formula  space group  theory  result
CuSr3Ge2  Pnma  r2SCAN  volume per atom 29 Å³ per atom
C8H18Cl3FeN2O6  C2  r²SCAN+U+rVV10  hole mass 4° off [101] 5.7 mₑ; mh* (∥ b) 40 mₑ
SrCo2As2O8  P-1  r²SCAN+U  elastic tensor component C44 46.6 GPa; elastic tensor component C55 42.2 GPa; elastic tensor component C66 41.4 GPa; elastic tensor component C14 -11.3 GPa; elastic tensor component C15 -13.1 GPa; elastic tensor component C16 7.0 GPa
NiCrP2  Pmc21  r2SCAN  average Bader volume per Cr atom 9.2 Å3; average Bader volume per Ni atom 10.1 Å3; average Bader volume per P atom 15.0 Å3